| Compound | System | Method | Remark | Permeation barrier (highest point on the lowest-barrier path through the glass, relative to the free gas) [eV] | ETS − E_min for diffusion (TS: highest point of the easiest path through the glass, min: lowest-energy site) [eV] |
|---|---|---|---|---|---|
| amorphous TiSi2O6 | one NH3 molecule, at one cell's bottleneck, in a ring of 3 Ti, 6 Si and 9 O atoms, centred 2.25 Å from the nearest atom of the undisturbed glass, closest contact H to O 1.79 Å | rev-vdW-DF2 on r2SCAN+rVV10 geometries | not checked against measurements; a learned potential made the glass; bonds of the glass change; counted from a lower form of the glass; a lower path may be missing | 0.48 | 1.70 |
| non-crystalline SnO2 | one Ne atom, at one cell's bottleneck, in a ring of 4 Sn and 4 O atoms, centred 0.65 Å from the nearest atom of the undisturbed glass, closest contact Ne to O 2.18 Å | r2SCAN on r2SCAN+rVV10 geometries | not checked against measurements; a learned potential made the glass; bonds of the glass change | 3.32 | 2.49 |
| non-crystalline Ta2O5 | one Ne atom, at one cell's bottleneck, in a ring of 5 Ta and 5 O atoms, centred 1.49 Å from the nearest atom of the undisturbed glass, closest contact Ne to O 2.24 Å | rev-vdW-DF2 on r2SCAN+rVV10 geometries | not checked against measurements; a learned potential made the glass; bonds of the glass change; the barrier is only a lower bound for its path; the top is approximate, as no saddle converged | 1.79 | 1.93 |
| non-crystalline Hf2Si2O5N2 | one H2 molecule, at one cell's bottleneck, in a ring of 3 Hf, 4 Si, 3 N and 4 O atoms, centred 1.86 Å from the nearest atom of the undisturbed glass, closest contact H to O 2.13 Å | r2SCAN on r2SCAN+rVV10 geometries | not checked against measurements; a learned potential made the glass | 0.88 | 0.88 |